| Crystal | Space group | System | Method | Remark | Result |
|---|---|---|---|---|---|
| Ga4Zn2InMgBa2 | C222 | -1% biaxial strain in the (001) plane | DFT-PBEsol | doubtful | density of states within about 0.2 eV of the Fermi energy 0.421 states/eV per atom |
| ε-TaN | P-62m | +1.6% biaxial strain in the (0001) plane | HISS+SOC | - | density of states within about 0.2 eV of the Fermi energy 0.063 states/eV per atom; elastic strain energy 13.71 meV per atom; ⟨σ_∥⟩ (tension positive) 12.06 GPa |